DFT results

Formula	Space group	Method	Remark	Formation energy [eV/atom]
In8AsP3Sb4	P3m1	PBE+D3(BJ)	doubtful: it includes the strain energy of another functional's geometry	-0.07
GeBiSbSe4	R3m	DFT-LDA	doubtful: it includes the strain energy of another functional's geometry	-0.30
Li2TaNbO6	R3	DFT-LDA	doubtful: it includes the strain energy of another functional's geometry	-2.97
HfZrC2	R-3m	SevenNet-l3i5 (machine-learned potential)	-	-0.93
K8ZnHgP2As2	Pm	PET-OMat-S (machine-learned potential)	-	-0.42
orthorhombic TiNiSi	-	PET-OMat-S (machine-learned potential)	-	-0.82
SiGe	P2_1	GGA-PBE	-	0.02
Sr3Zn6As2PSb3	P31m	GGA-PBEsol	-	-0.54